Q: What does rev-vdW-DF2//r2SCAN+rVV10 give for the reaction GeH2* → GeH* + H* (decomposition of an adsorbed fragment; the group's H moves to a surface Ge atom that is bonded to its site) bridging neighbouring atoms of two dimers in one row (Ge and Ge) on Ge(001)-(2×1) with no spectator adsorbates around the reaction site (2.56 nm² surface cell) (remark: r2SCAN+rVV10 missed its lab check on barriers; other bonds change too; the surface rearranged as it relaxed)?
A: The activation energy barrier (E_a) is 0.39 eV and the reverse reaction barrier is 0.83 eV.